Calculations on KNd2NbO6 (space group C2/m) with r2SCAN yield a quadrupole coupling size (Nb) of 69.1 MHz and a highest NQR line (Nb) of 11.5 MHz.
Calculations on P₄Rh₆Y (space group P-6) with r2SCAN yield an interband ε2 (0.5 eV) of 45, an interband ε2 (0.75 eV) of 26, an interband ε2 (1 eV) of 24, an interband ε2 (1.25 eV) of 22, an interband ε2 (1.5 eV) of 23 and an interband ε2 (2 eV) of 21.
With r2SCAN+rVV10, we obtain for BBr₁₇Cs₄Zr₆ (space group P-42₁m) a band centre from the valence band top (filled shells, Br 4p) of -3.61 eV.
With r2SCAN, we obtain for KLiUS3 (space group Cmcm) a quadrupole coupling size (Li) of 0.046 MHz and a highest NQR line (Li) of 0.026 MHz.
Calculations on LaMn₂O₁₂Sr₃Ti₂ (space group P1) with r2SCAN+U yield an elastic constant (C44) of 89.5 GPa, an elastic constant (C55) of 97.4 GPa, an elastic constant (C66) of 89.8 GPa, an elastic constant (C14) of -16.9 GPa, an elastic constant (C15) of 3.1 GPa and an elastic constant (C16) of 7.8 GPa.
With r2SCAN, we obtain for Ga₂Sc (space group Cmmm) a plasma frequency of 4.84 eV, a rms Fermi velocity of 6.30 ×10⁵ m/s, a resistivity times mean free path of 14.3 ×10⁻¹⁶ Ω m², a lowest plasma frequency of 4.34 eV, a highest plasma frequency of 5.65 eV and a resistivity times mean free path along best axis of 10.9 ×10⁻¹⁶ Ω m².
Calculations on CaF2-type Ga₂Pt with r2SCAN yield a reflectance (450 nm) of 36 %, a reflectance (550 nm) of 74 %, a reflectance (633 nm) of 84 % and a reflectance (650 nm) of 85 %.
With r2SCAN, we obtain for Bi₂LiO₆Pa (space group P2₁/c) an energy above hull of 85 meV/atom, a cohesive energy of 5.22 eV/atom, a density of 7.91 g/cm³ and a formation energy with spin-orbit coupling of -2.188 eV/atom.
With r2SCAN, we obtain for K2HgZn3F12 (space group C2/m) a site moments (Hg) of 0.27 μB.
With r2SCAN+U, we obtain for O₇P₂VZn (space group P2₁/c) an elastic constant (C44) of 52.4 GPa, an elastic constant (C55) of 67.0 GPa, an elastic constant (C66) of 71.3 GPa, an elastic constant (C15) of -19.9 GPa, an elastic constant (C25) of -26.7 GPa and an elastic constant (C35) of 26.2 GPa.
Calculations on Ga₄Na₃RbSe₆ (space group C2/m) with r2SCAN+rVV10 yield a mean Bader basin volume (Rb) of 24.8 Å³, a mean Bader basin volume (Na) of 10.7 Å³, a mean Bader basin volume (Ga) of 17.4 Å³ and a mean Bader basin volume (Se) of 38.2 Å³.
Calculations on AgBa₄Pt (space group P4/mmm) with r2SCAN yield a formation energy of -0.4 eV/atom.
With r2SCAN, we obtain for Ca₂Cu₃Ga₄Ni (space group P-4m2) an absorption of a small sphere in water (400 to 700 nm) of 24 μm²/μm³ and an absorption of a small sphere in water (700 to 1350 nm) of 3.9 μm²/μm³.
Calculations on Zn2MnWO6 (space group P21/c) with r2SCAN+U yield a mean spins with what they induce (Mn) of 5 μB.
With r2SCAN, we obtain for the 189Os Mössbauer spectrum of CsLiOsH6 (space group Cm) an isomer shift against a source of ¹⁸⁹Ir (Os) of 0.34 mm/s.
With r2SCAN, we obtain for AlLa₅Si₂ (space group I4/mcm) a plasma frequency of 1.78 eV, a rms Fermi velocity of 2.28 ×10⁵ m/s, a resistivity times mean free path of 39.0 ×10⁻¹⁶ Ω m², a lowest plasma frequency of 1.76 eV, a highest plasma frequency of 1.79 eV and a resistivity times mean free path along best axis of 38.3 ×10⁻¹⁶ Ω m².